Calculated properties

With HSE06, we obtain for orthorhombic Cu2HgSiO4 in Pmn21 (-1.5% uniaxial strain along [010]) a calculated min. direct gap of 0.240 eV.
With WC, we obtain for orthorhombic Sr2SO in Pmma a V/N of 21.5 Å3/atom.
With r2SCAN-L, we obtain for monoclinic Co2Pt5Ni3 in C2/m (+0.8% biaxial strain in the (001) plane) an electronic DOS in a window of about ±0.2 eV centered on the Fermi energy of 1.057 states/eV per atom, a spin polarisation near the Fermi level of -58.86 % and a largest on-site spin moment of 1.967 Bohr magnetons.
Calculations on tetragonal CoPt5 in P4/mmm with EAM (force field) yield a minimum optical phonon frequency ω_min at the Γ point (imaginary modes negative) of 55.94 cm⁻¹.